DFT results

DFT (PBEsol) predicts that CdHg<sub>3</sub>S<sub>2</sub>Te<sub>2</sub> in R3m, no. 160 (under uniaxial strain of +2% in the [1-100] direction, other dimensions fixed) has a strain-induced change in total energy of 2.246 meV atom⁻¹ and a uniaxial normal stress (compression negative) of 1.323 GPa.
BLYP predicts that HfRhAgSn in F-43m has a cell volume per atom of 19 Å^3/atom.
DFT (LDA) predicts that VMnCoNi in Pmmm, no. 47 has a θ<sub>D</sub> from elastic constants of 602.8 K.
vdW-DF2 predicts that HfNb2Si2C5 in P3m1 has a cell volume per atom of 14 Å^3/atom.
HISS predicts that Ti<sub>2</sub>MnNi<sub>2</sub>CoAl<sub>2</sub> in P-4m2, no. 115 (cell parameters taken from Ti<sub>2</sub>MnRh<sub>2</sub>CoAl<sub>2</sub>) has a near-Fermi-level density of states (DOS, window half-width ≈ 0.2 eV) of 0.344 states/eV per atom.
DFT (PBEsol) predicts that ScAgMo2O8 in P-3m1 has a lowest zone-centre optic mode frequency (negative when imaginary) of -51.93 cm⁻¹, an average high-frequency dielectric constant of 4.114, a polarization-averaged long-wavelength refractive index of 2.028 and an optical birefringence (extraordinary minus ordinary) of -0.177.
PET-OMat-S (machine-learned potential) predicts that V<sub>11</sub>Fe in Immm, no. 71 has a cell volume per atom of 13 Å^3/atom.
DFT (r2SCAN) predicts that HgScAu in P-62m, no. 189 has a formation energy per atom of -0.6 eV/atom.